DFT results

| Formula | Symmetry | Functional | Optical absorption per unit volume of a small spherical particle in water between 400 and 700 nm [μm²/μm³] | Optical absorption per unit volume of a small spherical particle in water between 700 and 1350 nm [μm²/μm³] |
|---|---|---|---|---|
| Au4 Ga1 La2 Sn3 | P-4m2, #115 | DFT-r2SCAN | 16 | 6.6 |